According to r²SCAN, Sb_Si in alpha-quartz SiO2 (space group P3221, no. 154) (charge -1, atom: O with 1 Si at 1.59 Å and 1 Sb at 1.98 Å, 2.0 Å from the defect) has a ground-state q_Bader(O) of -1.47 e and a Δq_Bader(O) relative to the pristine bulk of 0.15 e.